Computed values

At the r²SCAN level, Mg₂PtCu₃ [R3̄m] shows a calculated band gap Eg of 0.00 eV.
According to r²SCAN, RhSnRuO₆ [P4₂nm] has a mean Bader charge on rhodium atoms of 1.64 e, a mean Bader charge on tin atoms of 2.59 e, a mean Bader charge on ruthenium atoms of 1.98 e and a mean Bader charge on oxygen atoms of -1.04 e.